CaHf₁₅C₈N₈ (Pm) | DFT (LDA) | modulus of rigidity: 204 GPa | Young modulus: 488 GPa
Zn₂₃SnMo₈N₃₂ (zinc tin molybdenum nitride) (Cm) | r2SCANh | theoretical electronic band gap Eg with SOC included: 1.55 eV | ρ_calc: 6.01 g/cc | energy above the convex hull of competing phases: 33 meV atom⁻¹